Formula, Case, Method, Remark, Result
a-InGaZnO4 obtained at a quenching rate of 3 K ps⁻¹, "O atom (neighbours Ga at 1.81 Å (which has 4 O), Ga at 1.94 Å (5 O), In at 2.29 Å (6 O), In at 2.29 Å (6 O)), quenched, defect-free, sample ID 8, 1 eV broadening applied, energy calibrant: measured ZnO peak", r²SCAN with a full core hole, such values missed their lab check; a learned potential made the glass, photon energy at which the O K-edge absorption cross section first reaches 0.25 Mb 532.61 eV; center of mass of the O K-edge XAS spectrum between 528 and 548 eV 538.97 eV; O K-edge XAS peak position (1st of 2 peaks) 534.3 eV; absorption peak position E_peak at the O K edge (peak 2 of 2) 537.8 eV
a-In-Zn-O (cation ratio In:Zn = 1:2), "O atom (of a hydroxyl; neighbours In at 2.12 Å (which has 6 O), In at 2.14 Å (6 O); H at 0.978 Å; 0.98 Å from the defect) at interstitial H (charge +1; as a hydroxyl; nearest metals Zn at 2.3 Å, In at 2.5 Å, In at 2.6 Å, In at 2.8 Å and In at 2.9 Å), broadening of 1 eV, energy axis shifted so the ZnO peak matches experiment", LAK with a full core hole on r²SCAN geometries, such values missed their lab check; a learned potential made the glass, "photon energy at which the O K-edge absorption cross section first reaches 0.25 Mb 533.22 eV; center of mass of the O K-edge XAS spectrum between 528 and 548 eV 539.41 eV; O K-edge XAS peak position (1st of 4 peaks) 534.6 eV; absorption peak position E_peak at the O K edge (peak 2 of 4) 536.5 eV; oxygen K-edge NEXAFS peak position (3rd peak out of 4) 537.7 eV; E_peak (O K-edge XAS, peak 4 of 4) 540.2 eV"
a-In-Ga-O (cation ratio In:Ga = 2:1), "O atom (neighbours Ga at 2.03 Å (which has 6 O), In at 2.06 Å (6 O), In at 2.14 Å (6 O), In at 2.65 Å (6 O)), quenched, defect-free, sample ID 3, 1 eV broadening applied, energy calibrant: measured ZnO peak", LAK with a full core hole on r²SCAN geometries, such values missed their lab check; a learned potential made the glass, photon energy at which the O K-edge absorption cross section first reaches 0.25 Mb 531.46 eV; center of mass of the O K-edge XAS spectrum between 528 and 548 eV 538.27 eV; O K-edge XAS peak position (1st of 3 peaks) 533.2 eV; absorption peak position E_peak at the O K edge (peak 2 of 3) 535.4 eV; oxygen K-edge NEXAFS peak position (3rd peak out of 3) 537.5 eV
amorphous In-Zn oxide (In:Zn = 1:5), "O atom (neighbours Zn at 1.97 Å (which has 4 O), Zn at 1.98 Å (4 O), Zn at 2.00 Å (3 O), In at 2.14 Å (5 O); 3.66 Å from the defect) at an O vacancy (charge 0; the missing O was bonded to 1 In and 3 Zn; nearest metals Zn at 1.6 Å, Zn at 1.7 Å, In at 2.2 Å, Zn at 2.6 Å and Zn at 3.1 Å), 1 eV broadening, energy scale calibrated to ZnO's measured peak", LAK with a full core hole on r²SCAN geometries, such values missed their lab check; a learned potential made the glass, "photon energy at which the O K-edge absorption cross section first reaches 0.25 Mb 531.46 eV; center of mass of the O K-edge XAS spectrum between 528 and 548 eV 538.92 eV; O K-edge XAS peak position (1st of 4 peaks) 532.4 eV; absorption peak position E_peak at the O K edge (peak 2 of 4) 535.2 eV; oxygen K-edge NEXAFS peak position (3rd peak out of 4) 539.8 eV; E_peak (O K-edge XAS, peak 4 of 4) 545.0 eV"
a-InGaZnO (In:Ga:Zn = 2:1:3), "O atom (neighbours Ga at 1.88 Å (which has 4 O), In at 2.18 Å (5 O), In at 2.25 Å (4 O), In at 2.34 Å (5 O); 2.6 Å from the defect) at an O vacancy (charge 0; the missing O was bonded to 3 In; nearest metals In at 1.9 Å, In at 2.0 Å, In at 2.6 Å, Ga at 2.7 Å and Ga at 3.2 Å), broadening of 1 eV, energy axis shifted so the ZnO peak matches experiment", r²SCAN with a full core hole, such values missed their lab check; a learned potential made the glass, "photon energy at which the O K-edge absorption cross section first reaches 0.25 Mb 531.46 eV; center of mass of the O K-edge XAS spectrum between 528 and 548 eV 538.36 eV; O K-edge XAS peak position (1st of 4 peaks) 533.3 eV; absorption peak position E_peak at the O K edge (peak 2 of 4) 536.2 eV; oxygen K-edge NEXAFS peak position (3rd peak out of 4) 539.4 eV; E_peak (O K-edge XAS, peak 4 of 4) 545.7 eV"
a-Ga-Zn-O (cation ratio Ga:Zn = 1:2), "O atom (neighbours Ga at 1.89 Å (which has 4 O), Ga at 1.90 Å (4 O), Zn at 1.97 Å (4 O)), quenched, defect-free, sample ID 5, 1 eV broadening applied, energy calibrant: measured ZnO peak", r²SCAN with half a core hole, such values missed their lab check; a learned potential made the glass, photon energy at which the O K-edge absorption cross section first reaches 0.25 Mb 532.50 eV; center of mass of the O K-edge XAS spectrum between 528 and 548 eV 538.99 eV; O K-edge XAS peak position (1st of 3 peaks) 535.9 eV; absorption peak position E_peak at the O K edge (peak 2 of 3) 539.1 eV; oxygen K-edge NEXAFS peak position (3rd peak out of 3) 541.2 eV